Computed values

According to binary-encounter-Bethe (BEB) theory on Hartree-Fock orbitals with an ωB97M-V threshold, gaseous NbCl5(OMe2) (name: pentachloro(dimethyl ether)niobium) (remark: not checked against measurements) has a total ionisation cross section σ_ion for 12 eV electrons of 0.187 Å², a total ionisation cross section σ_ion for 15 eV electrons of 2.32 Å², a total ionisation cross section σ_ion for 20 eV electrons of 8.18 Å², a total ionisation cross section σ_ion for 30 eV electrons of 16.6 Å², a total ionisation cross section σ_ion for 50 eV electrons of 23.7 Å² and a total ionisation cross section σ_ion for 70 eV electrons of 25.3 Å². According to r2SCAN-D4//ωB97X-D3(BJ), the vapor-phase conversion of ZrF4 and SiH(CH3)3 into ZrHF3 and SiF(CH3)3 by exchange of ligands (remark: not checked against measurements) has a reaction enthalpy ΔHr (298 K) of 70.4 kJ/mol. According to B3LYP-D4/C-PCM, the second intermediate in the aqueous cleavage of the Hf-O bond of Hf(OH)F2-OHf(OH)3 (a cluster model of HfO2) by H3PO4 (3 further explicit waters, etchant at 1 mol/L, a path on which the metal first binds the new group; at this point: with the bond whole and a new group other than water on the metal) has a Hf–O distance to the leaving group of 2.311 Å. According to r2SCAN meta-GGA, P_i in Si2N2O in No. 36 (at the global minimum of its migration energy profile) (remark: not checked against measurements) has a lowest diagonal component of the elastic dipole tensor in its principal axes, for charge state +1 and a Fermi level at the valence band edge (positive if it swells the crystal) of 0.0 eV, an elastic dipole P_mid (intermediate eigenvalue, positive for outward expansion of the crystal), charge +1, EF = VBM of 3.9 eV and a largest principal elastic dipole component, q = +1, Fermi level referenced to and set at the VBM (positive sign for lattice dilation) of 9.7 eV. According to transition-state theory on r2SCAN+rVV10 with PBEsol's prefactor, a single Mn adatom at a close-packed step of V(110) (remark: this method missed its lab check on barriers; the program warned about an electronic state; functionals disagree on its spin; the prefactor is assumed, and may be tenfold off) has a push-out rate per path for descending the step at 25 °C of 48000 s⁻¹, a push-out rate per path for descending the step at 100 °C of 1.7e+06 s⁻¹, a push-out rate per path for descending the step at 250 °C of 9.5e+07 s⁻¹ and a push-out rate per path for descending the step at 400 °C of 8.9e+08 s⁻¹. According to r2SCAN on HSE06 geometries, the Si_In-O_P complex in InP (charge +1, spin 1/2, about Cs symmetry, nucleus: In with 4 P at 2.55 to 2.58 Å, 4.17 Å from the atom with the most spin, mean of 2 alike) (remark: this charge is never the stable one) has a local spin population from Voronoi analysis of 0.008 electrons. At the r2SCAN+rVV10//rev-vdW-DF2 level, the reaction Ru(MeCp)2* → Ru(MeCp)* + (MeCp)* on Ru(0001) precovered with 7.5 CO per nm² (1.59 nm² surface supercell) (remark: the same calculation in rev-vdW-DF2 missed its lab check on clean surfaces' barriers; the clean surface was searched harder than the layer; the clean surface's value is doubtful) shows a TS energy shift, covered minus clean surface, gas-referenced of -0.22 eV. According to RPBE//r2SCAN+rVV10, the reaction SiH2Cl2(g) → SiHCl2* + H* (dissociative adsorption) at two top atoms that face each other across a trough (bare Si and bare Si) on otherwise H-passivated Si(110) surface (surface cell area 1.25 nm²) (remark: not checked against measurements) has an E_ads of the unreacted molecule (negative = bound) of 0.22 eV and a ΔE_rxn from the separated reactants to the product of -1.66 eV. According to r2SCAN meta-GGA, an O atom (bonded to 2 In and 1 Ga; 2.92 Å from the defect) at an O vacancy (charge 0; the missing O was bonded to 2 In and 2 Ga; nearest metals Ga at 1.6 Å, Ga at 1.7 Å, In at 2.6 Å, In at 2.8 Å and Ga at 3.4 Å) in amorphous oxide of In and Ga in the atomic ratio 2:1 (remark: not checked against measurements; a learned potential made the glass; includes a lasting rearrangement of the glass; with the core hole its sign may differ) has an initial-state O 1s core-level binding energy shift relative to the O average in the defect-free film of -0.25 eV and a defect-induced initial-state shift in the O 1s binding energy of the same atom of 0.01 eV. According to ωB97M-V/SMD//B3LYP-D4, the cleavage of the Si–C bond in SiF3-CH2Si(OH)3 (model cluster for SiC or SiCO) by aqueous HF2⁻ (associative pathway, 3 additional explicit waters, etchant concentration 1 mol/L) (remark: this method missed its lab check) has a ΔEel(separated reactants → reactant complex) of -57.1 kJ/mol, an electronic energy ΔE of transition state 1 (hydrogen transfer and Si–F bond formation) referenced to the free reactants of -54.8 kJ/mol, an electronic energy of INT1 (adduct) relative to the isolated reactants of -84.6 kJ/mol, a ΔE(TS2) relative to separated reactants, Si-F bond formation with H transfer of -55.9 kJ/mol, an electronic energy change on forming the second intermediate (an adduct) from the isolated reactants of -78.1 kJ/mol and a relative electronic energy of TS3 (Si-C bond breaking with 3 H transfers) vs. separated reactants of 18.5 kJ/mol. At the r2SCAN-D4//ωB97X-D3(BJ) level, an intermediate of the gas-phase reaction Hf(MeCp)2(CH3)2 + HOSiH2OSiH2OH → Hf(OSiH2OSiH2OH)(MeCp)2(CH3) + CH4 (singlet, whose only reacting bonds are the old H-O and the new H-C; path: direct proton transfer from the second OH; second reactant: a molecular model of a pair of neighbouring silanols; surface modeled: silica) (remark: not checked against measurements) shows an enthalpy at 298 K with respect to the infinitely separated reactants of -211.0 kJ/mol. According to PBEsol ΔSCF on r2SCAN+rVV10 geometries, a surface Ga atom (bonded to 4 O, and to Cl of the adsorbate; 0.3 Å below the adsorbate-free surface's top heavy atom) beside reacted ZrCl4 (split into Cl3Zr (on Ga and O) and Cl (on Ga)) on bare β-Ga2O3 (010) surface (coverage 0.73 × 10¹⁴ cm⁻²) (remark: its lab check passed, but had no case like this; the surface is metastable, as it has a lower form; its calibration, in a metal, may not carry over; other products may be lower) has an EB(Ga 2p3/2) (adsorbate-free surface E_vac = 0, calibrated to one experimental line) of 1123.03 eV. At the RPBE//rev-vdW-DF2 level, the decomposition of adsorbed Si3H8 to adsorbed SiH3SiHSiH3 and adsorbed H on silicon-terminated C54 TiSi2(111) with 5.9 preadsorbed iodine atoms per square nanometer (1.36 nm² surface supercell) (remark: not checked against measurements; it may split as it lands; the surface itself rearranges; the layer rearranges into a higher form than its reference, and a lower one may exist; the layer has a lower arrangement that the search missed) shows a ΔE_rxn (species adsorbed separately) of 1.29 eV. According to PBEsol on rescaled r2SCAN geometries, the Zr-S pair (Zr on Cu's site and S on Cu's site) in Cu in Fm-3m (108-site supercell, 4.57 Å apart, on lattice sites 4.37 Å apart, sharing 2 host neighbours) (remark: the same calculation in r2SCAN missed its lab check on indium's pairs in Cu and Ag) has an E_bind (> 0 attractive, < 0 repulsive) of 0.043 eV. At the HSE06 hybrid DFT level, B on Si's site in ZrSiO4 in I41/amd (remark: a charge may not be stable; the carriers may be the host's own; a further charge may be stable; not checked against measurements) shows a highest stable charge state of 2 e. According to r2SCAN with HSE06 band edges, Ir_B in zinc-blende BP has a zero-phonon line (ZPL) for electron capture at q = +1 of 0.99 eV. At the RPBE level, F2 on the unpassivated, Ti-terminated (111) surface of TiN (coverage 1.08 per nm², reacted: split into 2 × F (on Ti), 1 F-F bond opened) (remark: the slab's magnetism is unchecked) shows a shortest bond from adsorbate F to surface Ti of 2.16 Å. At the r2SCAN+rVV10 with HSE06 band edges level, Sn_Se in orthorhombic Sb2Se3 (Wyckoff position 4c, coordinated by 3 Sb at an average distance of 2.87 Å, most favourable growth conditions, Δμ_Sn = -0.47 eV and Δμ_Se = -0.48 eV relative to the elemental phases) (remark: a lower state may be missing; not checked against measurements) shows a ΔEf(q = -1) with the Fermi energy at the VBM of 2.52 eV and a ΔEf(q = -2) with the Fermi energy at the VBM of 3.53 eV. At the r2SCAN+rVV10 level, a shorted capacitor of wurtzite AlN (0001) between W(110) electrodes (8 cation planes thick, bcc W strained to fit the film, abrupt single-domain model, polarized from bottom to top, with one N vacancy in the layer of cation plane 4 from the bottom, one per 42 Å², neutral cell, planes counted from the interface that the polarization points away from) (remark: not checked against measurements) shows an out-of-plane polar cation–anion displacement in cation layer 1 of 0.52 Å, an out-of-plane polar cation–anion displacement in cation layer 2 of 0.52 Å, an out-of-plane polar cation–anion displacement in cation layer 3 of 0.52 Å, an out-of-plane polar cation–anion displacement in cation layer 5 of 0.63 Å, an out-of-plane polar cation–anion displacement in cation layer 6 of 0.64 Å and an out-of-plane polar cation–anion displacement in cation layer 7 of 0.64 Å. According to LAK on r2SCAN geometries, a Zn atom (bonded to 3 O; to 4 O without the defect; 1.88 Å from the defect) at an O vacancy (charge 0; the missing O was bonded to 2 In, 1 Ga and 1 Zn; nearest metals In at 1.7 Å, Zn at 1.9 Å, Ga at 2.1 Å, In at 2.7 Å and Zn at 3.7 Å) in amorphous In-Ga-Zn oxide (In:Ga:Zn = 2:1:3) (remark: such values missed their lab check; a learned potential made the glass) has a nuclear quadrupole coupling constant C_Q of ⁶⁷Zn of 20.9 MHz. At the r2SCAN-D4//ωB97X-D3(BJ) level, gaseous BH2(NiPr2) (name: (diisopropylamino)borane) (remark: not checked against measurements) shows an IP_ad of 8.32 eV. According to r2SCAN+rVV10, Cr:Hf0.5Zr0.5O2 in the antipolar Pbca phase, 18.8 cation% Cr, with compensating V_O on 4.69% of O sites (zero stress, one Hf13Zr13Cr6O61 special quasirandom structure (SQS)) has a V/N_cation of 32.52 Å^3 and a total magnetic moment of the cell (spin only, ferromagnetic initialization) of 18 Bohr magnetons. According to optB86b-vdW on r2SCAN geometries, Ta on Au's site in AuAl2 in Fm-3m (rich limits set by the pure elements or spontaneous vacancies, ignoring other compounds) (remark: not checked against measurements) has a dissolution energy of Ta from bulk Ta (Au-rich) of 4.03 eV and a dissolution energy of Ta from bulk Ta (Al-rich) of 2.71 eV. At the r2SCAN meta-GGA level, a Ga atom (bonded to 5 O; 2.44 Å from the defect) at interstitial H (charge +1; as a hydroxyl; nearest metals Ga at 2.3 Å, Ga at 2.4 Å, Ga at 2.7 Å, Ga at 2.9 Å and Ga at 3.0 Å) in amorphous oxide of Ga and Zn in the atomic ratio 5:1 (remark: such values missed their lab check; a learned potential made the glass) shows a gallium-71 quadrupolar coupling C_Q of 9.1 MHz and an EFG asymmetry parameter η of 0.36. At the HISS level, an As dangling bond (backed by two Ga and one Al) with added F near the interface of Al2O3 on As-terminated GaAs(001) (1.0 Å into the GaAs from interface 2, the lower As-terminated (001) face of GaAs against Al2O3) (remark: one site in one model; the site was built around H, so may be tight; a lower structure may be missing; the passivant doesn't stay bonded at the defect; includes a wider rearrangement of the stack; the defect moves or rebonds away from this site; not checked against measurements) shows a F binding energy at fixed charge state q = -1 (free-atom reference, positive = bound) of 5.17 eV and a F binding energy relative to the gas-phase atom (positive when bound, EF midway between the VBM and CBM of GaAs) of 4.27 eV. According to transition-state theory with Eckart tunneling on ωB97M-V//ωB97X-D3(BJ), the gas-phase ligand exchange Ru(EtCp)(dmpd) + AlCl3 → Ru(EtCp)Cl + Al(dmpd)Cl2 (dmpd: 2,4-dimethylpentadienyl) (remark: not checked against measurements; in ωB97M-V at 300 °C it's limited by the products' separation, so only an upper bound; overstated, as the saddle lies below the reactants; the pair may be trapped as a complex) has a log10(k∞/k_coll) at 100 °C of -21.2, a log10(k∞/k_coll) at 200 °C of -16.3, a log10(k∞/k_coll) at 300 °C of -13.1 and a log10(k∞/k_coll) at 400 °C of -10.9. At the DD-r2SCAN level, the Zr_Y-Zr_Y complex in cubic Y2O3 (ground-state structure at each charge state q) (remark: not checked against measurements) shows a V_rel (q = -1, EF = VBM) of -5.5 Å^3 and a relaxation volume of the defect with charge -1, electron chemical potential at the CBM of -10.2 Å^3. According to LAK on r2SCAN geometries, an In atom (bonded to 4 O; to 5 O without the defect; 2.61 Å from the defect) at an O vacancy (charge +2; the missing O was bonded to 2 In and 1 Ga; nearest metals In at 1.6 Å, Ga at 2.6 Å, In at 2.6 Å, Ga at 3.1 Å and Ga at 3.6 Å) in amorphous oxide of In and Ga in the atomic ratio 1:2 (remark: such values missed their lab check, which had only other elements; a learned potential made the glass; includes a lasting rearrangement of the glass) has a ¹¹⁵In C_Q of -268 MHz. According to r2SCAN+rVV10, the reaction CH3* + H* → CH4(g) (recombinative desorption) at two bonded surface atoms (Ga-CH3 and P-H) on otherwise clean (110)-oriented GaAs surface (surface cell area 1.35 nm²) has a R(C-H) in the transition-state geometry, new bond of 1.57 Å, a transition-state interatomic distance of the Ga–C bond broken in the reaction of 2.13 Å, a transition-state interatomic distance of the P–H bond broken in the reaction of 1.72 Å and a lower bound on the size of the imaginary frequency along the reaction coordinate at the TS of 1179 1/cm. According to LC-ωPBE-D3(BJ)/SMD//B3LYP-D4, acidic Sc–O hydrolysis (cluster: Sc(OH)F(H2O)-OSc(OH)2(H2O), model for: Sc2O3, etchant: aq. H3O⁺) (3 more waters included explicitly, 1 mol dm⁻³ etchant, proceeds by hydrolysis) (remark: this method missed its lab check; the metal has fewer neighbors than in many solids, so may react far more easily than its film; the metal may hold too few waters; ωB97M-V's barriers on metals are below measured ones; forms with a further bridge, which can be much lower, were left out) has a ΔG‡ at 25 °C (maximum rise in G from the reactants or any prior minimum) of 43.2 kJ/mol and a log10 of the reaction rate per bond in 1/s from the Eyring equation at 25 °C with 1 M etchant of 5.2. According to r2SCAN meta-GGA, an O atom (bonded to 3 In and 1 Zn; 3.19 Å from the defect) at an O vacancy holding one H (charge -1; as H on metal; the missing O was bonded to 1 In, 1 Ga and 1 Zn; nearest metals Zn at 1.9 Å, Ga at 1.9 Å, In at 2.2 Å, Ga at 3.2 Å and In at 3.7 Å) in a-In–Ga–Zn–O with cation ratio In:Ga:Zn = 3:2:1 (remark: not checked against measurements; a learned potential made the glass; metals trap two of the electrons, and in HSE06 such forms are almost never as stable as charge +1; without the cell's charged background, about 0.2 eV higher per unit of positive charge; with the core hole its sign may differ) has an initial-state O 1s core-level binding energy shift relative to the O average in the defect-free film of 0.26 eV and a defect-induced initial-state shift in the O 1s binding energy of the same atom of -0.12 eV. At the HSE06 hybrid DFT level, the Ti_Si-P_Si complex in beta-Si3N4 in No. 176 (ground-state structure at each charge state q) (remark: not checked against measurements) shows a formation energy change ΔE_form at the VBM for defect charge +1 and a -1.5% hydrostatic change in cell volume of 86 meV, a formation energy change ΔE_form at the VBM for defect charge +1 and a +1.5% hydrostatic change in cell volume of -86 meV, a change in defect formation energy at -2% biaxial strain in the (001) plane for charge state +1, with the Fermi level at the VBM of 33 meV, a change in defect formation energy at +2% biaxial strain in the (001) plane for charge state +1, with the Fermi level at the VBM of -99 meV, a formation energy at -1% strain under [100] uniaxial stress relative to the unstrained crystal, charge state +1, energetically most favourable orientation, Fermi level at the valence band maximum of -8 meV and a formation energy at +1% strain under [100] uniaxial stress relative to the unstrained crystal, charge state +1, energetically most favourable orientation, Fermi level at the valence band maximum of -33 meV.